Calculations on tetragonal MoCo$_2$NiAl$_2$ [I4mm, #107] with PBEsol yield a ΔE$_{mix}$ vs. P4/mmm MoNi$_3$Al$_2$ and P4/mmm MoCo$_3$Al$_2$ of 12.03 meV/atom, a ν$_{VRH}$ of 0.300, a longitudinal wave speed c$_L$ in a polycrystal of 6.666 km/s, an isotropic aggregate V$_S$ of 3.565 km/s and an elastic Debye temperature θ$_D$ of 520.8 K.

Calculations on tetragonal Mo$_2$Co$_5$NiAl$_4$ [I4/mmm, #139] with LDA (remark: doubtful: it includes the strain energy of another functional's geometry) yield a ΔE$_{mix}$ vs. P4/mmm MoNi$_3$Al$_2$ and P4/mmm MoCo$_3$Al$_2$ of 3.110 meV/atom.